Crystal  Space group  System  Functional  Remark  Result  experiment
InCu₂AgPd₂  P6̄m2, hexagonal  -  GGA-PBEsol  -  R(589 nm) 68.70 %; n(589 nm) 1.575; extinction coefficient k at 589 nm 3.674; n(193 nm) 1.291; extinction coefficient k at 193 nm 1.657  -
Ni₂PdB  Cmcm, orthorhombic  -  r²SCAN  -  R(589 nm) 63.71 %; n(589 nm) 2.243; extinction coefficient k at 589 nm 3.769; n(193 nm) 1.560; extinction coefficient k at 193 nm 1.778  -
GaB₃NP₃  Pm, monoclinic  -  GGA-PBEsol  -  R(589 nm) 28.29 %; n(589 nm) 3.246; extinction coefficient k at 589 nm 0.278; n(193 nm) 2.530; extinction coefficient k at 193 nm 3.155  -
AlIn₂N₂As  P3m1, trigonal  -  BEEF-vdW  doubtful  R(589 nm) 45.11 %; n(589 nm) 2.294; n(193 nm) 1.319  -
Al₂NiSc  Cmcm, orthorhombic  [100] axis strained by +3.6%, remaining dimensions unchanged  N12  -  R(589 nm) 54.65 %; n(589 nm) 2.879; extinction coefficient k at 589 nm 3.216; n(193 nm) 0.978; extinction coefficient k at 193 nm 2.383  -
rocksalt ZnS  Fm3̄m, cubic  (001) in-plane biaxial strain of -1.6%  r²SCAN  doubtful: the smearing may have much effect on the result  R(589 nm) 27.18 %; n(589 nm) 3.179; extinction coefficient k at 589 nm 0.002  unstrained ZnS (zincblende, F-43m): refractive index = 2.25 (at 10600 nm)
BaBiO3  Pm-3m  -  LDA  -  R(589 nm) 8.953 %; n(589 nm) 1.801; extinction coefficient k at 589 nm 0.259; n(193 nm) 2.224; extinction coefficient k at 193 nm 1.450  -
Sn₆S₂PoTe₃  C2/m, monoclinic  +2.25% [010] uniaxial strain  SCAN  -  R(589 nm) 67.27 %; extinction coefficient k at 589 nm 4.854; n(193 nm) 1.222; extinction coefficient k at 193 nm 1.425  -